Simulation summary

Formula	Symmetry	Case	Method	DOS within ~0.4 eV of E_F [states/eV per atom]
ordered Sn0.25Si0.25Ge0.5	R3m	-	revPBE	0.058
Ti2CSn MAX phase	P63/mmc	-	LDA	0.469
V2B3	Cmcm	C substituting for B (site 3 of 3), 8.33% C	revPBE	0.439
Zr2V3Fe	R-3m	scandium on the zirconium site, doped with 25% scandium	PBEsol	1.066